an O vacancy holding one H in amorphous In-Ga-Zn oxide (In:Ga:Zn = 10:1:1) (charge -1, with H bonded to Ga at 1.63 Å, In at 2.19 Å, In at 2.40 Å, and 2.59 Å from the nearest O) was studied in r2SCAN (remark: a learned potential made the glass; this method's wavenumbers just missed their lab check), where its wavenumber of the stiffest harmonic H mode equals 1644 cm^-1 and its net atomic charge of H from Bader analysis equals -0.50 e.
Within r2SCAN, interstitial Au in amorphous Ti$_{42}$C$_{17}$N$_{41}$ (initially placed in the largest voids and relaxed, averaged over sites) (remark: not checked against measurements; a learned potential made the glass) is found to have an E$_{sol}$ (ref. bulk Au) of 1.36 eV.
Within rev-vdW-DF2//r2SCAN+rVV10, the reaction [C11H19O2]* + Hf(NMe2)4 → NMe2* + [C11H19O2]Hf(NMe2)3 (Hf(NMe2)4 = tetrakis(dimethylamido)hafnium) at a full inhibitor layer of 2,2,6,6-tetramethyl-3,5-heptanedione (enol) (bound by Hthd + NH2* → C11H19O2* + NH3; 1.7 per nm²) on a-Si$_{3}$N$_{4}$ surface bearing 4.3 NH$_{2}$ groups and 4.3 NH groups per nm² (supercell area of 1.16 nm²) (remark: not checked against measurements; from a constrained structure, not a true saddle; its edge-sharing tetrahedra may be unusually reactive; one patch of a glass that a learned potential made; the slab has a lower form) is found to have a ΔE‡ relative to the separated reactants of 6.54 eV and an activation energy from the adsorbed state of 7.13 eV.
tetragonal P42/nmc ZrO$_{2}$ with Be substituting 3.12% of the cation sites and charge-compensating vacancies on 1.56% of the O sites (σ = 0, single SQS configuration, Zr$_{31}$BeO$_{63}$) was studied in HSE06 (remark: not checked against measurements; the tetragonal cell is distorted, and is tetragonal only on average), where its minimum pseudocubic lattice parameter equals 5.078 Å, its second-longest pseudocubic lattice parameter equals 5.092 Å and its long-axis lattice parameter of the pseudocubic cell equals 5.198 Å.
Within r2SCAN, Cl on C's site in 4H-SiC (P63mc) (on the 2b site with 4 Si neighbours at a mean 1.88 Å) (remark: this charge state isn't settled) is found to have a net atomic charge of Cl from Bader analysis, defect charge state +3 of -0.94 e, a net atomic charge of Cl from Bader analysis, defect charge state 0 of -0.88 e and a net atomic charge of Cl from Bader analysis, defect charge state -1 of -0.90 e.
Within rev-vdW-DF2 on r2SCAN+rVV10 geometries, the reaction Si-CH3 + NH3 → Si-NH2 + CH4 of one molecule with one Si-CH3 bond in organosilicate glass (SiCOH) with CH3/Si = 2/3 (Si$_{27}$C$_{18}$O$_{45}$H$_{54}$ model) (lowest located in a site search for this bond type) (remark: the same calculation in r2SCAN+rVV10 missed its lab check on reaction energies; the glass is a bond-switching model) is found to have a final-state energy relative to the free reactant molecule and pristine glass (by-product in the gas phase, negative if exoergic) of -0.76 eV.
gas-phase ligand exchange between Rh(CH$_{2}$CHCH$_{2}$)$_{3}$ and Al(CH$_{3}$)$_{3}$ to form Rh(CH$_{2}$CHCH$_{2}$)$_{2}$(CH$_{3}$) and Al(CH$_{2}$CHCH$_{2}$)(CH$_{3}$)$_{2}$ was studied in transition-state theory with Eckart tunneling on ωB97M-V//ωB97X-D3(BJ) (remark: not checked against measurements; part of the path wasn't followed, so the barrier may be higher; a lower saddle may exist), where its log₁₀ reaction probability per collision (100 °C, high-pressure limit) equals -15.4, its log₁₀ reaction probability per collision (200 °C, high-pressure limit) equals -13.6, its log₁₀ reaction probability per collision (300 °C, high-pressure limit) equals -12.5 and its log₁₀ reaction probability per collision (400 °C, high-pressure limit) equals -11.7.
Within r2SCAN+rVV10//rev-vdW-DF2, a (0 1 0)-oriented TiSi$_{2}$ surface (Fddd) (outer planes as cut: Ti/Si/Si/Ti at depths of 0.0/0.7/1.4/2.1 Å, axes: 4.8 × 8.3 × 8.5 Å) (remark: not checked against measurements) is found to have a surface energy (at mid-range chemical potentials) of 2.79 J m-2.
the Mo((CH$_{3}$)$_{3}$CN)2Cl$_{2}$/B$_{2}$H$_{6}$ thermal ALD process for Mo on Mo(110) (doses: 10 Pa for 2 s then 100 Pa for 10 s, with 5 s purges) was studied in a mean-field microkinetic model on RPBE//rev-vdW-DF2 (worse than guessing on published processes) (remark: this model missed its lab check; the model has no sink for the precursor's carbon, so any that stays limits growth; saturation is unsure, as dense layers rebuild the surface; no growth of Mo, with solid MoB2 favoured; that may be false, as this functional puts deposition too far uphill), where its net Mo GPC at 100 °C equals 0.00 atoms/nm².
Within HSE06 on r2SCAN geometries, an In atom (bonded to 5 O at 2.03 to 2.41 Å) in amorphous In-Ga oxide (In:Ga = 1:1) (defect-free, quenched sample 3) (remark: such values missed their lab check, which had only other elements; a learned potential made the glass) is found to have a ¹¹⁵In quadrupolar coupling constant C_Q of -330 MHz.
Within transition-state theory on CCSD(T)//PBE0-D3(BJ) with Lindemann falloff, the gas-phase reaction Al(N(CH3)2)2(EtCp) → AlH(N(CH3)2)(EtCp) + CH3NCH2 (remark: the same calculation in ωB97M-V missed its lab check on main-group rates) is found to have a log10 of the rate coefficient in s⁻¹ at 300 °C with N$_{2}$ as bath gas at 100 Pa of -3.2.
an isolated pair of neutral Ne and Pb atoms (lowest electronic state found, relative to the separate atoms) was studied in scalar-relativistic CCSD(T) (remark: not checked against measurements; lacks spin-orbit coupling, which matters here), where its potential energy of interaction with the atoms 1.5 Å apart equals 12.20 eV, its potential energy of interaction with the atoms 1.6 Å apart equals 8.037 eV, its potential energy of interaction with the atoms 1.8 Å apart equals 3.551 eV, its potential energy of interaction with the atoms 2 Å apart equals 1.587 eV, its potential energy of interaction with the atoms 2.2 Å apart equals 0.701 eV and its potential energy of interaction with the atoms 2.4 Å apart equals 0.296 eV.